DFT results

With r2SCAN-L, we obtain for Lu3SbO3 in C2/m (on the lattice of Gd3SbO3) a calculated minimum direct energy gap of 0.711 eV. Calculations on LaGa2Sb in P4/mmm with SevenNet-l3i5 (machine-learned potential) yield an elastic stiffness coefficient c44 of 24.17 GPa, a ν_VRH of 0.340, a longitudinal sound speed in the polycrystalline material of 3.451 km s⁻¹, a polycrystalline shear wave velocity of 1.699 km s⁻¹ and an elastic-constant Debye temperature T_D of 195.1 K. Calculations on C4H7BrINS2 in Cc, No. 9 with HSE06 yield a calculated minimum direct energy gap of 3.658 eV and a hole effective mass (harmonic mean over directions) of 6.782 m₀. With RPA@r2SCAN, we obtain for As2BaTa in P63/mmc, No. 194 an E_form of -0.74 eV atom⁻¹. Calculations on CN2Ti3Zr3 in P31m, No. 157 with HSE06 yield a magnetic moment per atom of 0.23 μB/atom. With PBEsol, we obtain for Co2FeHf3 in P4/mmm, No. 123 a N(E) within ~0.2 eV of E_F of 0.868 states/eV per atom, a spin polarization near the Fermi level of 8.28 % and a maximum atom-resolved spin moment of 0.565 Bohr magnetons. Calculations on CaLaN in P4/nmm with SG4 (remark: without LO-TO splitting) yield a highest Γ-point phonon frequency of 400 cm⁻¹. Calculations on Co4FeNi2 in R3m, No. 160 with PBEsol yield a N(E) within ~0.2 eV of E_F of 1.123 states/eV per atom, a spin polarization near the Fermi level of -59.87 % and a maximum atom-resolved spin moment of 2.191 Bohr magnetons.